Q: What does DFT (r2SCAN) give for IrCu3 [Pm-3m]?
A: The density is 13.02 g/cm³, the energy above competing phases is 105 meV/atom, the cohesive energy is 4.59 eV/atom and the states at Fermi level is 0.65 per eV per atom.

Q: What does DFT (r2SCAN) give for the (103) surface of CuAl2-type Ta2Ni [I4/mcm] (no spin)?
A: The work function is 4.16 eV.